DFT results

Calculations on Nb2W in I4/mmm with linear response in PBEsol yield an electron-phonon coupling constant λ of 0.56.

With PBE, we obtain for Pt3TlInSe2 in R-3m a crystal density of 10.51 g/cc, a formation energy with respect to competing phases of 145 meV per atom, an E_coh of 4.03 eV/atom and a DOS at EF of 0.47 per eV per atom.

Calculations on MgCuAl3Sb4 in P-43m with r2SCAN+rVV10 yield a crystal density of 4.45 g/cc, a formation energy with respect to competing phases of 132 meV per atom and an E_coh of 3.29 eV/atom.

With Boltzmann equation in PET-MAD, on a structure that the potential relaxed and DFT didn't, we obtain for Ba3Br4Cl2 in Amm2 (temperature: 300) a Tr(κL)/3 at 300 K (BTE, ML interatomic potential) of 0.77 W/m·K, a MLIP-BTE lattice thermal conductivity κL in the best-conducting direction at 300 K of 0.82 W/m·K, a smallest principal value of the MLIP-based BTE lattice thermal conductivity tensor at 300 K of 0.73 W/m·K, a MLIP-based Boltzmann-transport lattice thermal conductivity anisotropy (highest/lowest direction) at 300 K of 1.14, an orientation-averaged phonon thermal conductivity at 300 K excluding phonon-isotope scattering (BTE with MLIP force constants) of 0.77 W/m·K and a MLIP-predicted mean relative line width of the phonon modes at 300 K from the Peierls-Boltzmann equation of 3.8 %.

With r²SCAN, we obtain for MgScAlO4 in R3m a static dielectric constant κ of 12.0.

Calculations on Au2BrCl in Cmm2 (temperature: 300, carriers: holes, doping: 19) with derived from HSE06 and from r2SCAN's bands with HSE06's correction to the gap (with spin-orbit coupling) yield a calculated E_gap with SO coupling of 2.45 eV.

Calculations on Sr2AsCl in R-3m with r2SCAN+rVV10 yield a crystal density of 3.87 g/cc, a formation energy with respect to competing phases of 15 meV per atom and an E_coh of 4.06 eV/atom.

Calculations on LiAuC2 in P-6m2 with r2SCAN+D4 yield a volume per atom of 15.8 Å^3/atom.

With HSE06, we obtain for gallium antimonate (GaSbO4) in P2/c a calculated smallest valence-to-conduction band separation at the same k-point of 3.45 eV, a crystal density of 6.72 g/cc and a formation energy with respect to competing phases of 19 meV per atom. In experiments on GaSbO4 (tetragonal, P42/mnm), the density is 6.57 g/cm³.

Calculations on K2Ba2Pt in P63/mmc with r²SCAN yield a heat of formation of -0.33 eV/atom.

With r2SCAN+rVV10, from the Fermi surface, we obtain for YAg2Hg in Pmmn a mean intraband plasma frequency of 4.26 eV.

Calculations on CaO2 in I4/mmm with HSE06 yield a heat of formation of -1.89 eV/atom. When CaO2 (I4/mmm) is measured, the formation enthalpy is -2.28 eV/atom (298 K).